First-principles data

Ag2MnGeS4 (I-42m, no. 121); r²SCAN shifted to the HSE06 gap; static refractive index n(0) 2.48; electronic part of the relative permittivity (ε_el) 6.13; refractive index at a wavelength of 589 nm 2.77; birefringence Δn at long wavelengths 0.082; birefringence at 589 nm 0.103; direct absorption onset at α = 1 μm⁻¹ 1.97 eV
Y3NiN (Cmcm); DFT (r2SCAN); mean net atomic charge of Y from Bader analysis 1.41 e; mean net atomic charge of Ni from Bader analysis -2.20 e; mean net atomic charge of N from Bader analysis -2.02 e
YIr12B6 (R-3m, no. 166); DFT (r2SCAN); C_abs/V of a small sphere in water (400–700 nm) 11 μm²/μm³; C_abs/V of a small sphere in water (700–1350 nm) 4.0 μm²/μm³
NaAl(CN2)2 (Pbcn, no. 60); DFT (r2SCAN); V/N 10.9 Å³ per atom
Rb2CaHg2Se4 (C2/m, no. 12); r²SCAN+rVV10; splitting of the top two valence bands 0.00 eV
MgTiIn2 (P4/mmm, no. 123); DFT (r2SCAN); shortest Ti–In bond length 3.03 Å; Mg–Mg nearest-neighbor distance 3.06 Å
YRhGa5 (P4/mmm); DFT (r2SCAN); interband contribution to ε_2 at 0.5 eV 43; interband contribution to ε_2 at 0.75 eV 34; interband contribution to ε_2 at 1 eV 30; interband contribution to ε_2 at 1.25 eV 23; interband contribution to ε_2 at 1.5 eV 25; interband contribution to ε_2 at 2 eV 24
MgVPd14 (P4/mmm, no. 123); DFT (r2SCAN); maximum ρλ over the transport axes 14.2 ×10⁻¹⁶ Ω m²; transport spin polarisation -9 %
Cs3AuF6 (P4/mnc, no. 128); DFT (r2SCAN); electron effective mass for density of states calculations 2.3 m₀; N_C (300 K) 9e+19 cm⁻³; gap to the next-higher conduction band 0.00 eV; hole mass 1.8 m₀; hole density-of-states effective mass 16 m₀; VB effective density of states at 300 K 1.5e+21 cm⁻³
Ba6Sc2W3O18 (R-3m, no. 166); DFT (r2SCAN); formation enthalpy -3.15 eV per atom
ZrTi2Se6 (C2/m, no. 12); r²SCAN+rVV10; interband contribution to ε_2 at 3 eV 5.0; interband contribution to ε_2 at 5 eV 8.0
K2CdCl3F (Immm, no. 71); r²SCAN+rVV10; m_e* along b 0.39 m₀; electron mass parallel to the a-axis 0.52 m₀; electron effective mass along [001] 0.59 m₀
SrPb2SnBr8 (P2/m); r²SCAN+rVV10; effective mass of electrons 0.69 m₀
YMnNiC2 (I-4m2); DFT (r2SCAN); ⟨V_Bader⟩(Y) 14.2 Å^3; ⟨V_Bader⟩(Mn) 9.0 Å^3; ⟨V_Bader⟩(Ni) 9.6 Å^3; ⟨V_Bader⟩(C) 12.0 Å^3
Ti2Fe2RhPtGa2 (P-4m2, no. 115); DFT (r2SCAN); N_3d(E_F) of Ti in states/(eV·Ti atom) 0.28; N_3d(E_F) of Fe in states/(eV·Fe atom) 0.43; N_4d(E_F) of Rh in states/(eV·Rh atom) 0.20; N_5d(E_F) of Pt in states/(eV·Pt atom) 0.12; N_4s(E_F) of Ga in states/(eV·Ga atom) 0.014; N_4p(E_F) of Ga in states/(eV·Ga atom) 0.12
BaZnIn (P63/mmc, no. 194); DFT (r2SCAN); spectral position of the reflectivity minimum 460 nm; reflectance at the local minimum of the reflection spectrum 36 %